Computed values

crystal  system  functional  Be-C bond length (3 nearest C atoms) [Å]  force constant k of the Be–C stretch (3 nearest C atoms) [eV/Å²]  distance between Be and its 4th closest C neighbour [Å]  Be–C stretching force constant for the 4th nearest C atom [eV/Å²]
3C-SiC  beryllium atom occupying a silicon lattice site, charge -1, 1 unpaired electron  DFT (r2SCAN)  1.83  4.4  2.27  -1.4